DFT results

Calculations on the (100) face of SrSnP [P4/nmm] (d_slab = 10.8 Å) with PW91 (remark: doubtful: it includes the strain energy of another functional's geometry) yield an E_surf of 0.7 J/m². Calculations on the (100) face of CaZn₂Si₂ [Imm2] (d_slab = 6.1 Å) with SevenNet-0 (machine-learned potential) yield an E_surf of 0.6 J/m². Calculations on the (100) surface of LuNi2B2C [I4/mmm] (7.0 Å film) with DFT-PBE yield an E_surf of 2.2 J/m². Calculations on the (11-20) face of FeCoNi [P3m1] (d_slab = 4.9 Å) with DFT (LDA) (remark: doubtful: it includes the strain energy of another functional's geometry) yield an E_surf of 3.3 J/m². Calculations on the (100) face of In₂PBr [Pmn2₁] (d_slab = 8.3 Å) with DFT-r2SCAN (remark: doubtful: it includes the strain energy of another functional's geometry) yield an E_surf of 0.1 J/m². Calculations on the (10-10) face of SrMg₂FeH₈ [P-3m1] (d_slab = 7.8 Å) with DFT-PBEsol (remark: doubtful) yield an E_surf of 0.6 J/m². With DFT-r2SCAN, we obtain for the (100) face of TiVO₄ [Pmn2₁] (d_slab = 4.4 Å) (remark: doubtful: it includes the strain energy of another functional's geometry) an E_surf of 1.5 J/m². With rev-vdW-DF2, we obtain for the (110) surface of IrCuAl2 [Cmme] (6.5 Å film) (remark: doubtful: it includes the strain energy of another functional's geometry) an E_surf of 1.8 J/m². Calculations on the (010) face of NbMnB₂ [Amm2] (d_slab = 6.4 Å) with PET-OMat-S (machine-learned potential) yield an E_surf of 3.1 J/m². With PET-MAD-S 1.6 (machine-learned potential), we obtain for the (110) surface of CuZnSn [Fmmm] (4.5 Å film) an E_surf of 0.7 J/m². With MACE-MPA-0 (machine-learned potential), we obtain for the (110) face of NbNO [I4₁md] (d_slab = 8.4 Å) an E_surf of 1.1 J/m². Calculations on the (110) surface of MoGeSi [I4mm] (11.5 Å film) with DFT-PBEsol yield an E_surf of 2.2 J/m². With DFT-PBEsol, we obtain for the (110) face of B2 RuSi (d_slab = 8.2 Å) an E_surf of 2.0 J/m². Calculations on the (11-20) face of PtCuAl₄ [R-3m] (d_slab = 8.2 Å) with DFT-PBEsol yield an E_surf of 1.5 J/m². With revPBE+D3, we obtain for the (10-10) face of wurtzite ZnS (d_slab = 9.7 Å) an E_surf of 0.8 J/m². With SevenNet-0 (machine-learned potential), we obtain for the (100) face of Tl₂CdSnTe₄ [I-42m] (d_slab = 13.0 Å) an E_surf of 0.1 J/m². With BLYP, we obtain for the (010) face of fergusonite YTaO₄ [C2/c] (d_slab = 16.6 Å) (remark: doubtful: it includes the strain energy of another functional's geometry) an E_surf of 1.1 J/m². In experiments on Mo (bcc, Im-3m), the mean surface energy is 2.2 J/m². Calculations on the (110) face of body-centered cubic Mo (d_slab = 8.9 Å) with optB86b-vdW (remark: doubtful: it includes the strain energy of another functional's geometry) yield an E_surf of 3.2 J/m². Experimentally, Si3N4 (phase not stated) has a mean surface energy of 1.8 J/m² (clean powder surface). Calculations on the (0001) face of beta-Si₃N₄ (d_slab = 5.8 Å) with PBEsol+D3 (remark: doubtful: it includes the strain energy of another functional's geometry) yield an E_surf of 3.1 J/m². Calculations on the (111) face of CaF2-type AuIn₂ (d_slab = 15.5 Å) with DFT-PBE yield an E_surf of 0.5 J/m². Calculations on the (11-20) face of B₂NP [R3m] (d_slab = 5.8 Å) with DFT-PBE yield an E_surf of -0.1 J/m². With TPSS, we obtain for the (110) surface of NbN [I41md] (4.1 Å film) (remark: doubtful: it includes the strain energy of another functional's geometry) an E_surf of 2.8 J/m². With DFT (LDA), we obtain for the (001) surface of TiB [Pnma] (4.6 Å film) (remark: doubtful: it includes the strain energy of another functional's geometry) an E_surf of 3.6 J/m². Calculations on the (001) surface of Ti3Sn [Cmcm] (7.1 Å film) with PET-OMAD-S (machine-learned potential) yield an E_surf of 1.7 J/m².